{"formula": "surface reaction Ta(NH)F5(a) → Ta(NH)F4(a) + F(a) on the N termination of ε-TaN(10-11)", "xc": "optB88-vdW//rev-vdW-DF2", "remark": "this method puts whole depositions too far uphill", "energy change of the surface reaction, each species adsorbed on its own [eV]": -1.20}
{"formula": "the reaction acac* + H2O* → Hacac* + OH* on Ru(10-11)", "case": "Hacac: acetylacetone (enol), acac: acetylacetonate", "xc": "optB88-vdW//rev-vdW-DF2", "remark": "not checked against measurements", "energy change of the surface reaction, each species adsorbed on its own [eV]": 0.02}
{"formula": "organosilicate glass (SiCOH) with two methyl groups to three Si (modelled as Si27C18O45H54)", "case": "reaction Si-O + H2O → Si-OH + H-O of one molecule with one Si-O bond, at one 1.63 Å bond picked for a low transition state, with the attacked Si bonded to 4 O, and the leaving O to 2 Si at an angle of 126° to the bond", "xc": "r²SCAN+rVV10", "remark": "this method missed its lab check on reaction energies; the glass is a bond-switching model", "E(product) − E(empty glass) − E(free molecule) [eV]": -0.37}
{"formula": "the reaction Al(N(CH3)2)Cl* → Al(N(CH3)2)* + Cl* on Al/Ni-terminated NiAl(110)", "xc": "optB88-vdW//rev-vdW-DF2", "remark": "this method puts whole depositions too far uphill", "energy change of the surface reaction, each species adsorbed on its own [eV]": 1.04}
{"formula": "a-Al2O3 slab with 7.2 surface OH per nm²", "case": "reaction O-H* + WF6 → O-WF5* + HF at a full inhibitor layer of bis(dimethylamino)dimethylsilane (bound by SiMe2(NMe2)2 + H* → SiC4H12N* + C2H7N; 1.8 per nm²), 1.11 nm² periodic slab model", "xc": "r²SCAN+rVV10", "remark": "not checked against measurements; one patch of a glass that a learned potential made; the slab has a lower form", "reaction energy to the adsorbed products, relative to the separated reactants [eV]": -0.82, "reaction energy including product desorption, relative to the separated reactants [eV]": -1.07}
{"formula": "otherwise Cl-terminated Si(001)-(2×1)", "case": "reaction CH3* + H* → CH4(g) (recombinative desorption) at the two atoms of one dimer (Si-CH3 and Si-H), computational cell spanning 2.36 nm^2", "xc": "r²SCAN+rVV10", "remark": "not checked against measurements; the reference surface relaxed to a lower form", "reaction energy to the separated products [eV]": 2.15, "reaction energy (to the adsorbed products, before desorption) [eV]": 1.95, "desorption energy of the gas-phase product [eV]": 0.20}
{"formula": "Al(CH3)3Cl* + RuCl3* → Al(CH3)2Cl* + Ru(CH3)Cl3* step on the (100) surface of RuAl with Al termination", "xc": "r²SCAN+rVV10//rev-vdW-DF2", "remark": "this method puts whole depositions too far uphill; an adsorbate has partly split; a bond is so stretched that an adsorbate may be little more than its pieces", "energy change of the surface reaction, each species adsorbed on its own [eV]": -0.58}
{"formula": "the reaction CH2NH2* → CHNH2* + H* on Si-terminated PtSi(011) (axes b < a < c)", "xc": "rev-vdW-DF2", "remark": "not checked against measurements", "energy change of the surface reaction, each species adsorbed on its own [eV]": 0.15}
{"formula": "elementary step Rh(CH2CHCH2)2* + H* → Rh(CH2CHCH2)* + CH3CHCH2* on Rh(111)", "xc": "rev-vdW-DF2", "remark": "this method puts whole depositions too far uphill", "energy change of the surface reaction, each species adsorbed on its own [eV]": 0.20}
{"formula": "pristine TiN(100)", "case": "reaction [C4H9S]* + MoO2Br2 → Br* + [C4H9S]MoO2Br* at a full inhibitor layer of butanethiol (bound by BuSH → C4H9S* + ½ H2; 5.6 per nm²), less one molecule per cell,, 1.78 nm² periodic slab model", "xc": "r²SCAN+rVV10", "remark": "not checked against measurements; in the adsorbed product the ligand only bridges to the surface; other bonds change too; the reference layer relaxed to a lower form", "reaction energy to the adsorbed products, relative to the separated reactants [eV]": -2.16}
{"formula": "a-SiO2 slab with 4.1 surface OH per nm²", "case": "reaction [CHO2]* + Ru(EtCp)2 → EtCp* + [CHO2]Ru(EtCp) (Ru(EtCp)2 = bis(ethylcyclopentadienyl)ruthenium) at a full inhibitor layer of HCOOH (bound by HCOOH + OH* → CHO2* + H2O; 4.1 per nm²), less one molecule per cell,, 1.45 nm² periodic slab model", "xc": "r²SCAN+rVV10", "remark": "not checked against measurements; one patch of a glass that a learned potential made; the separated products may be too high; the slab has a lower form", "reaction energy including product desorption, relative to the separated reactants [eV]": 2.56}
{"formula": "dissociation of adsorbed COH into adsorbed CO and an adsorbed H atom on Si-terminated MnP-type RhSi(011) (axes b < a < c)", "xc": "r²SCAN+rVV10//rev-vdW-DF2", "remark": "not checked against measurements", "energy change of the surface reaction, each species adsorbed on its own [eV]": -1.40}
{"formula": "reaction Ti(CH3)2Cp2* → Ti(CH3)2(Cp)* + (Cp)* on Si-terminated C54-TiSi2(111)", "xc": "rev-vdW-DF2", "remark": "this method puts whole depositions too far uphill; the surface itself rearranges", "energy change of the surface reaction, each species adsorbed on its own [eV]": -0.08}
{"formula": "cyclo[C(CH2CH3)CH2CH2CH2CH2CH2]* → cyclo[C(CH2CH3)CH2CH2CH2CH2CH]* + H* on Mo(321)", "xc": "optB88-vdW//rev-vdW-DF2", "remark": "not checked against measurements", "energy change of the surface reaction, each species adsorbed on its own [eV]": -0.72}
{"formula": "elementary step CH3NC(CH3)NCH2* + O* → CH3NC(CH3)NCH* + OH* on Co(0001)", "xc": "optB88-vdW//rev-vdW-DF2", "remark": "not checked against measurements", "energy change of the surface reaction, each species adsorbed on its own [eV]": 0.14}
{"formula": "dissociation step *Hf(NH2)Cl → *HfCl + *NH2 on the (100) facet of HfN terminated by both Hf and N", "xc": "rev-vdW-DF2", "remark": "this method puts whole depositions too far uphill; the program warned about an electronic state", "energy change of the surface reaction, each species adsorbed on its own [eV]": 1.48}